Ge4Te3Se (space group P2/c) was studied in HSE06, where its least vertical distance from the electrons' band to the next, near its edge, in HSE06, up to 5 eV equals 0.01 eV.
Ruddlesden-Popper Ba2SnO4 (space group I4/mmm) was studied in HSE06, where its least vertical distance from the electrons' band to the next, near its edge, in HSE06, up to 5 eV equals 1.28 eV.
Within HSE06, SnCa2O4 (space group Pbam, orthorhombic) is found to have a least vertical distance from the electrons' band to the next, near its edge, in HSE06, up to 5 eV of 1.42 eV.
Al2GaN3 (space group Cm, monoclinic) was studied in HSE06, where its least vertical distance from the electrons' band to the next, near its edge, in HSE06, up to 5 eV equals 1.65 eV.
Within HSE06, rock-salt PbTe (space group Fm-3m, cubic) is found to have a least vertical distance from the electrons' band to the next, near its edge, in HSE06, up to 5 eV of 1.33 eV.
Within HSE06, calcite-type GaBO3 (space group R-3c) is found to have a least vertical distance from the electrons' band to the next, near its edge, in HSE06, up to 5 eV of 2.14 eV.
Within HSE06, NaCl-type MgSe is found to have a least vertical distance from the electrons' band to the next, near its edge, in HSE06, up to 5 eV of 2.11 eV.
Within HSE06, BaB2S4 (space group Cc) is found to have a least vertical distance from the electrons' band to the next, near its edge, in HSE06, up to 5 eV of 0.56 eV.
Within HSE06, Zn4Se3S (space group R3m) is found to have a least vertical distance from the electrons' band to the next, near its edge, in HSE06, up to 5 eV of 1.09 eV.
Within HSE06, In2GeSe (space group I-42d, tetragonal) is found to have a least vertical distance from the electrons' band to the next, near its edge, in HSE06, up to 5 eV of 1.55 eV.
Within HSE06, Ga4HgSb4Te (space group R3m, rhombohedral) is found to have a least vertical distance from the electrons' band to the next, near its edge, in HSE06, up to 5 eV of 0.20 eV.
Within HSE06, orthorhombic Ba2SiO4 (space group Pnma, orthorhombic) is found to have a least vertical distance from the electrons' band to the next, near its edge, in HSE06, up to 5 eV of 0.09 eV.